diamond cubic silicon [Fd-3m], zinc on a lattice site complexed with tin on a lattice site (Zn_Si–Sn_Si), charge -1, spin 1/2, about C3v symmetry, nucleus: Si with 4 Si at 2.35 to 2.36 Å, 3.91 Å from the atom with the most spin, mean of 3 alike by PBEsol on HSE06 geometries (remark: the isotropic part lacks core polarization) → Si-29 contact hyperfine constant -12.0 MHz, ²⁹Si anisotropic HFCC A_aniso (A∥ = A_iso + 2A_aniso) -3.57 MHz
zinc-blende Si0.5Ge0.5, silicon interstitial (Si_i), an ordered alloy, charge +1, spin 1/2, about C1 symmetry, nucleus: Si with 3 Ge at 2.35 to 2.49 Å and 1 Si at 2.41 Å, with the most spin by DD-PBE0 on HSE06 geometries (remark: this charge is never the stable one; sensitive to the k-mesh; rough, as it's sensitive to the k-mesh; the isotropic part lacks core polarization) → Si-29 contact hyperfine constant -72.8 MHz, ²⁹Si anisotropic HFCC A_aniso (A∥ = A_iso + 2A_aniso) -39.1 MHz
β-silicon nitride, missing nitrogen atom complexed with a magnesium-on-silicon substitution (v_N–Mg_Si), charge 0, spin 1/2, on the N site with 3 Si at a mean 1.73 Å, about Cs symmetry, nucleus: Si with 4 N at 1.72 to 1.76 Å, 4.75 Å from the atom with the most spin, mean of 2 alike by DFT-HSE06 (remark: this charge is never the stable one; the isotropic part lacks core polarization) → Si-29 contact hyperfine constant -6.72 MHz, ²⁹Si anisotropic HFCC A_aniso (A∥ = A_iso + 2A_aniso) -0.44 MHz
4H-silicon carbide, copper-on-silicon substitution (Cu_Si), 4H polytype, charge +1, spin 1, on the hexagonal site of Si, about C1 symmetry, nucleus: Si with 4 C at 1.88 to 1.89 Å, 1.88 Å from the atom with the most spin by DFT-HSE06 (remark: the isotropic part lacks core polarization) → Si-29 contact hyperfine constant 10.4 MHz, ²⁹Si anisotropic HFCC A_aniso (A∥ = A_iso + 2A_aniso) -0.31 MHz
low quartz (silica), phosphorus-on-silicon substitution (P_Si), charge 0, spin 1/2, about C2 symmetry, nucleus: Si with 4 O at 1.61 Å, 4.63 Å from the atom with the most spin by DFT-HSE06 (remark: this charge is never the stable one; the isotropic part lacks core polarization) → Si-29 contact hyperfine constant -0.11 MHz, ²⁹Si anisotropic HFCC A_aniso (A∥ = A_iso + 2A_aniso) -0.21 MHz